Calculated properties

CaRuPtSi2 in I-4m2, Al-for-Si substitution (AlSi), 1 in 10 by optB88-vdW (remark: doubtful: it includes the strain energy of another functional's geometry) => substitutional energy 0.10 eV
KBa2TlI6 in R3, Cs-for-Ba substitution (CsBa) (site 1 of 2), 1 in 8 by r2SCAN => substitutional energy 3.20 eV
InGaPSb in P-4m2, As-for-Sb substitution (AsSb) (next to 4 Ga), 1 in 8 by SOGGA => substitutional energy -0.42 eV
W10GeSi5 in C2, Cu-for-Si substitution (CuSi) (next to 2 Ge and 8 W), 1 in 10 by HSE06 => substitutional energy 0.07 eV
germanium disulfide in I-42d, Au-for-Ge substitution (AuGe), 1 in 10 by MS2 (remark: doubtful: it includes the strain energy of another functional's geometry) => substitutional energy 3.44 eV
AgAlTe2 in I-42d, V substituting for Ag, 1 in 8 by r²SCAN+D3(BJ)-ATM (remark: doubtful: it includes the strain energy of another functional's geometry) => substitutional energy 1.10 eV
PtPdTe2Se2 in P21/c, Cl-for-Se substitution (ClSe), 1 in 8 by PET-OMat-S (machine-learned potential) (remark: doubtful: it includes the strain energy of another functional's geometry) => substitutional energy -0.49 eV
LaPtCu4 in P-6m2, Ag-for-Pt substitution (AgPt), 1 in 6 by MS-B86bl (remark: doubtful: it includes the strain energy of another functional's geometry) => substitutional energy 1.49 eV
Ti4InN2S in P-6m2, Tl-for-In substitution (TlIn), 1 in 4 by PBEsol => substitutional energy 0.41 eV
D022 Pd3In, Cu-for-In substitution (CuIn), 1 in 8 by r2SCAN (remark: doubtful) => substitutional energy 1.98 eV
Pb3SnSe2Te2 in P4mm, Li-for-Sn substitution (LiSn), 1 in 4 by PET-OMAD-S (machine-learned potential) (remark: doubtful: it includes the strain energy of another functional's geometry) => substitutional energy -0.97 eV
cubic Laves phase TaCr2, Au-for-Ta substitution (AuTa), 1 in 8 by rev-vdW-DF2 (remark: doubtful: it includes the strain energy of another functional's geometry) => substitutional energy 1.03 eV